Simulation summary

r2SCAN+rVV10 predicts that wurtzite Zn$_{0.67}$Mg$_{0.33}$O with 6.25% uncompensated vacancies on the oxygen sublattice (stress-free, one quasi-random Zn32Mg16O45 cell) (remark: not checked against measurements) has a k$_{t}$^2 of 11.5 %.
PBE0-D3(BJ)//ωB97X-D3(BJ) gives the gas-phase dissociative electron attachment e⁻ + InMe(NEt2) → InMe + NEt2⁻ (remark: not checked against measurements) an E$_{th}$ (thermochemical, 0 K) of 0.43 eV.
r2SCAN+rVV10 predicts that the reaction HfCp(NMe2)3 → C11H22HfN3* + H* (by C-H scission; HfCp(NMe2)3 = (cyclopentadienyl)tris(dimethylamido)hafnium) at a full inhibitor layer of diethyl sulfide (bound by Et2S → C2H5S* + C2H5*; 2.7 per nm²), less one molecule per cell, on W(110) (clean surface) (1.48 nm² cell) (remark: not checked against measurements; an unconfirmed saddle; the inhibitors move aside, over an unknown barrier) has an apparent barrier (transition state vs. separated reactants) of -0.73 eV, an E$_{a}$ from the adsorbed state of 0.37 eV and a transition-state energy difference between the inhibited and uninhibited surfaces (inhibited − uninhibited, each at its best site) of 2.49 eV.
a mean-field microkinetic model on RPBE//rev-vdW-DF2 (worse than guessing on published processes) gives Mo thermal ALD on Mo(110) with Mo(C$_{6}$H$_{6}$)$_{2}$ as the precursor and O$_{2}$ as the co-reactant (doses: 10 Pa for 2 s then 100 Pa for 10 s, with 5 s purges) (remark: this model missed its lab check; the model has no sink for the precursor's carbon, so any that stays limits growth; saturation is unsure, as dense layers rebuild the surface; near this end, the lack of growth may be false, as a ligand can't leave in the model) an ALD window lower temperature limit, 50–400 °C scan of 125 °C.
HSE06 on r2SCAN+rVV10 geometries gives 180° domain wall on (010) in ferroelectric orthorhombic Pca2_1 Hf$_{0.5}$Zr$_{0.5}$O$_{2}$ with Al substituted for Hf at the wall (with the tetragonal pattern kept and the polar layers in register, cations ordered in planes that alternate along c, at -2% biaxial strain across the polar axis, charge -1, defect at (0, 0, 0) of the non-polar parent's cell, one defect per 53 Å² of wall, wall moving with oxygen staying in its cation tetrahedron) (remark: not checked against measurements; the periodic cell distorts the wall's potential step; a lower state, in which the wall leaves or distant rows reverse, isn't counted; corrected for a drift in the clean cell's energy; uncorrected for its images' field, which can attract the wall) an easier-direction activation barrier for a domain-wall step across the defect of 0.116 eV and an E$_{a}$ for the wall step through the defect, harder direction of 0.316 eV.
DFT-r2SCAN predicts that an O atom (bonded to 1 In, 2 Ga and 1 Zn; 2.90 Å from the defect) at an O vacancy (charge +2; the missing O was bonded to 2 In and 1 Ga; nearest metals Ga at 2.1 Å, In at 2.5 Å, In at 2.5 Å, Ga at 2.6 Å and Ga at 3.3 Å) in InGaZnO$_{4}$ (amorphous) (remark: not checked against measurements; a learned potential made the glass; without the cell's charged background, about 0.2 eV higher per unit of positive charge; with the core hole its sign may differ) has an initial-state ΔBE(O 1s) vs. the O mean in the defect-free film of 0.20 eV and an initial-state O 1s core-level binding energy shift relative to the same atom in the defect-free structure of 0.24 eV.
DFT-PBEsol gives Ir in #225 (in shear on (110) along [1-10], other stresses relaxed) a true shear stress at a shear strain of 1.4% of 2.72 GPa, a true shear stress at a shear strain of 3.5% of 6.81 GPa, a true shear stress at a shear strain of 7% of 13.4 GPa and a true shear stress at a shear strain of 10.5% of 19.4 GPa.
r2SCAN+rVV10 gives a two-dimensional GeS monolayer with the SnS-type lattice (at +4% strain along the zigzag axis with the other axis held, in a form with the polar displacement turned along the zigzag axis, on the polar form's lattice) (remark: not checked against measurements) a ΔE vs. the polar structure of 756.00 meV per 4-atom cell.
DFT-r2SCAN predicts that F-43m InP containing 7.3×10²⁰ cm⁻³ of C_In defects (3.7% of In sites) (periodic array of neutral dopants, at the undoped r2SCAN+rVV10 lattice, site symmetry 3m, no spin-orbit coupling) (remark: not checked against measurements; another form is close in energy, and other methods may prefer it) has a computed average majority-spin in-gap impurity band energy relative to the VBM of 0.27 eV, a computed low-energy edge of the spin-majority impurity band (IB) in the forbidden gap, measured from the VB top of 0.10 eV, a computed highest energy of the dopant-induced gap band in the majority spin channel with respect to the VBM of 0.37 eV, an in-gap impurity band filling (majority spin) of 100 %, a proportion of the impurity-induced majority-spin gap states residing on carbon of 25 % and a weight of the majority-spin in-gap impurity band on the neighbors of C of 22 %.
ωB97M-V//ωB97X-D3(BJ) gives the gas-phase release of a singly charged oxygen cation from RuOBr$_{2}$⁺ to form RuBr$_{2}$ (remark: not checked against measurements) an E$_{diss}$ at 0 K of 8.26 eV.
rev-vdW-DF2//r2SCAN+rVV10 predicts that the reaction C6H9* + H2O → hexyne + OH* at a full inhibitor layer of 3-hexyne (bound by hexyne → C6H9* + ½ H2; 3.2 per nm²) on Ru(0001) (clean surface) (1.57 nm² cell) (remark: r2SCAN+rVV10 missed its lab check on layers' densities and losses; a higher saddle may lie on the way) has an E$_{a}$ from the adsorbed state of 0.86 eV and an apparent barrier (transition state vs. separated reactants) of 0.64 eV.
r2SCAN+rVV10 on rescaled r2SCAN geometries gives one H atom captured by the Mo monovacancy in MoP in #187 (remark: not checked against measurements) a log10 of the vacancy-to-host-atom ratio at which half of the hydrogen is trapped at 100 °C of -7.8, a log10 of the vacancy-to-host-atom ratio at which half of the hydrogen is trapped at 400 °C of -4.7 and a log10 of the vacancy-to-host-atom ratio at which half of the hydrogen is trapped at 800 °C of -3.2.